Computed values

- magnesium hafnium technetium oxide Mg16Hf7TcO32 [C2/m], (11-1) surface plane: r²SCAN surface energy 1.32 J/m²